Calculated properties

CoAgAl2 intermetallic in P-3m1 | GAM | magnetic moment 0.25 Bohr magnetons per atom
cobalt chromium arsenide CoCrAs2 in Pmn21, (100) face, 6.9 Å thin film | HSEsol | magnetic moment 1.01 Bohr magnetons per atom